Simulation summary

| Crystal | Symmetry | Theory | Result |
|---|---|---|---|
| wolframite-type ScNbO4 | - | Boltzmann equation in the hybrid HSE06 | share of the lattice thermal conductivity that is tunnelling between modes at 300 K by the Boltzmann equation in HSE06 5.98 %; ratio of the best direction's lattice thermal conductivity to the worst's at 300 K by the Boltzmann equation in HSE06 1.83; lattice thermal conductivity in its worst direction at 300 K by the Boltzmann equation in HSE06 5.90 W/(m K); mean width of the phonons, as a share of their frequency, in HSE06 at 300 K 1.8 %; mean lattice thermal conductivity in HSE06 at 300 K 8.5 W/(m K) |
| orthorhombic Sc2S3 | Fddd | Boltzmann equation in the hybrid HSE06 | share of the lattice thermal conductivity that is tunnelling between modes at 300 K by the Boltzmann equation in HSE06 7.21 %; ratio of the best direction's lattice thermal conductivity to the worst's at 300 K by the Boltzmann equation in HSE06 1.07; lattice thermal conductivity in its worst direction at 300 K by the Boltzmann equation in HSE06 4.99 W/(m K); mean width of the phonons, as a share of their frequency, at 300 K by the Boltzmann equation in HSE06 1.24 %; mean lattice thermal conductivity in HSE06 at 300 K 5.16 W/(m K) |
| tetragonal Ag2HgGeTe4 | I-4 | Boltzmann equation in the hybrid HSE06 | share of the lattice thermal conductivity that is tunnelling between modes at 300 K by the Boltzmann equation in HSE06 10.00 %; ratio of the best direction's lattice thermal conductivity to the worst's at 300 K by the Boltzmann equation in HSE06 1.04; lattice thermal conductivity in its worst direction at 300 K by the Boltzmann equation in HSE06 0.77 W/(m K); mean width of the phonons, as a share of their frequency, at 300 K by the Boltzmann equation in HSE06 5.80 %; mean lattice thermal conductivity in HSE06 at 300 K 0.80 W/(m K) |
| SrO2 | Immm | Boltzmann equation in the hybrid HSE06 | share of the lattice thermal conductivity that is tunnelling between modes at 300 K by the Boltzmann equation in HSE06 3.93 %; ratio of the best direction's lattice thermal conductivity to the worst's at 300 K by the Boltzmann equation in HSE06 1.60; lattice thermal conductivity in its worst direction at 300 K by the Boltzmann equation in HSE06 4.13 W/(m K); mean width of the phonons, as a share of their frequency, at 300 K by the Boltzmann equation in HSE06 6.72 %; mean lattice thermal conductivity at 300 K by the Boltzmann equation in HSE06 5.18 W/(m K); mean lattice thermal conductivity in HSE06 at 300 K in grains of 20 nm 2.49 W/(m K) |
| trigonal Ba5Ta4O15 | P-3m1 | Boltzmann equation in the hybrid HSE06 | share of the lattice thermal conductivity that is tunnelling between modes at 300 K by the Boltzmann equation in HSE06 17.96 %; ratio of the lattice thermal conductivity in HSE06 at 300 K in the best direction to that in the worst 1.72; lattice thermal conductivity in HSE06 at 300 K in the worst direction 1.76 W/(m K); mean width of the phonons, as a share of their frequency, in HSE06 at 300 K 2.3 %; mean lattice thermal conductivity at 300 K by the Boltzmann equation in HSE06 2.59 W/(m K) |
| monoclinic CuCdAlTe3 | Cm | Boltzmann equation in the hybrid HSE06 | share of the lattice thermal conductivity that is tunnelling between modes at 300 K by the Boltzmann equation in HSE06 1.00 %; ratio of the best direction's lattice thermal conductivity to the worst's at 300 K by the Boltzmann equation in HSE06 1.22; lattice thermal conductivity in its worst direction at 300 K by the Boltzmann equation in HSE06 4.80 W/(m K); mean width of the phonons, as a share of their frequency, at 300 K by the Boltzmann equation in HSE06 1.60 %; mean lattice thermal conductivity in HSE06 at 300 K 5.2 W/(m K) |
| rhombohedral ordered Mg0.8Cd0.2Te | R3m | Boltzmann equation in the hybrid HSE06 | share of the lattice thermal conductivity that is tunnelling between modes at 300 K by the Boltzmann equation in HSE06 0.85 %; ratio of the best direction's lattice thermal conductivity to the worst's at 300 K by the Boltzmann equation in HSE06 1.61; lattice thermal conductivity in its worst direction at 300 K by the Boltzmann equation in HSE06 5.64 W/(m K); mean width of the phonons, as a share of their frequency, at 300 K by the Boltzmann equation in HSE06 1.01 %; mean lattice thermal conductivity in HSE06 at 300 K 7.9 W/(m K) |
| CuCo2(PO4)2 | P-1 | Boltzmann equation in the hybrid HSE06 | share of the lattice thermal conductivity that is tunnelling between modes at 300 K by the Boltzmann equation in HSE06 2.77 %; mean width of the phonons, as a share of their frequency, at 300 K by the Boltzmann equation in HSE06 1.66 % |